With HSE06 hybrid DFT, we obtain for In on Sn's site next to Sb on Sn's site in rutile SnO2 in P42/mnm (charge +1, spin 1/2, about Cs symmetry, nucleus: Sn with 6 O at 2.05 to 2.08 Å, 4.77 Å from the atom with the most spin, mean of 2 alike) (remark: the isotropic part lacks core polarization) a Fermi contact term of the ¹¹⁹Sn hyperfine interaction of 16.9 MHz and a ¹¹⁹Sn dipolar hyperfine coupling T (A∥ = a$_{iso}$ + 2T) of -0.87 MHz.

With HSE06 hybrid DFT, we obtain for La on Hf's site next to Sn on Hf's site in monoclinic HfO2 in P21/c (charge 0, spin 1/2, about C1 symmetry, nucleus: Sn with 6 O at 2.00 to 2.13 Å, part of the defect, 2.79 Å from the atom with the most spin) (remark: the isotropic part lacks core polarization) a Fermi contact term of the ¹¹⁹Sn hyperfine interaction of 76.4 MHz and a ¹¹⁹Sn dipolar hyperfine coupling T (A∥ = a$_{iso}$ + 2T) of 4.02 MHz.